## LuNbP2I2 in Pm
LDA results
average electron effective mass: 0.91 m0

## CsBiO2 in R-3m
mBJ results
average electron effective mass: 0.41 m0

## perovskite KZnF3 in Pm-3m, -1% uniaxial strain along [001]
PBE+D3 results
average electron effective mass: 0.81 m0

## C2 K2 Pt1 in P-3m1
r2SCAN results
average electron effective mass: 0.27 m0

## Bi1 Br6 Cu1 K2 in Fm-3m, at a pressure of 4 GPa
RPBE results
average electron effective mass: 0.29 m0

## Mo1 O5 Zr1 in Pm, (010) plane strained biaxially by +1%
revPBE results
remark: doubtful: the k-points may have missed a band edge, or a crossing of bands
average electron effective mass: 0.74 m0

## ordered BiGa$_{0.5}$In$_{0.5}$O$_{3}$ in P-6m2
PBEsol results
average electron effective mass: 0.38 m0

## O7 Si1 Sn1 Y2 in Cm, with the lattice vectors of Y$_{2}$GeSiO$_{7}$
BLYP+U results
average electron effective mass: 0.55 m0

## Mo2S3Se in C2/m, +0.8% biaxial strain in the (100) plane
LDA results
remark: doubtful
average electron effective mass: 0.60 m0

## PbAl2ZrO6 in R32
vdW-DF-C09 results
average electron effective mass: 1.32 m0

## MgGeO$_{3}$ (magnesium metagermanate) in R32
mBJ results
average electron effective mass: 0.41 m0

## ordered Al$_{0.5}$Ga$_{0.5}$N in Cm
LDA results
average electron effective mass: 0.26 m0